DFT results

Within AM05, InYAl2N4 (Pmm2) (remark: doubtful: it includes the strain energy of another functional's geometry) is found to have an enthalpy of formation of -1.00 eV atom⁻¹.
TiWO5 (Pm) was studied in DFT (r2SCAN) (remark: doubtful: it includes the strain energy of another functional's geometry), where its enthalpy of formation equals -2.61 eV atom⁻¹.
CuS2 (Pa-3) (started as Pa-3) was studied in PBE+D3(BJ), where its enthalpy of formation equals -0.25 eV atom⁻¹.
Within DFT (r2SCAN), NbMo (R-3m) is found to have an enthalpy of formation of 0.27 eV atom⁻¹.
PdCo2NiSi8 (C2/m) was studied in DFT (r2SCAN), where its enthalpy of formation equals -0.36 eV atom⁻¹.
Within DFT (PBEsol), zirconium silicate (ZrSiO4) (Cmmm) is found to have an enthalpy of formation of -2.95 eV atom⁻¹. Experiment gives ZrSiO4 (phase not stated) a formation enthalpy of -2033.4 kJ/mol (298 K).
Ta2W2CN (P2/m) was studied in DFT (r2SCAN), where its enthalpy of formation equals -0.43 eV atom⁻¹.
Laves phase CsBi2 (Fd-3m) was studied in PET-OMat-S (machine-learned potential), where its enthalpy of formation equals -0.29 eV atom⁻¹.
Within rSCAN, YScTa2O8 (P2) is found to have an enthalpy of formation of -3.55 eV atom⁻¹.
Within PBE+D3(BJ), GaB3N3Sb (Pmm2) is found to have an enthalpy of formation of 0.20 eV atom⁻¹.
Cs2LiInI6 (P4/mmm) was studied in DFT (PBEsol), where its enthalpy of formation equals -1.21 eV atom⁻¹.
Within SevenNet-l3i5 (machine-learned potential), Ni4Ge3Si3 (P-6m2) is found to have an enthalpy of formation of -0.30 eV atom⁻¹.
Within SevenNet-l3i5 (machine-learned potential), Zn2Ge2C3 (R3m) is found to have an enthalpy of formation of 0.68 eV atom⁻¹.
Sn2HgSeTe2 (P3m1) was studied in DFT (PBE), where its enthalpy of formation equals -0.22 eV atom⁻¹.
Within PBEsol+D3, CuP2SbSe6 (C2) (remark: doubtful: it includes the strain energy of another functional's geometry) is found to have an enthalpy of formation of -0.09 eV atom⁻¹.
Ba4Ni6SO16 (Fmm2) was studied in PBE+U, where its enthalpy of formation equals -1.78 eV atom⁻¹.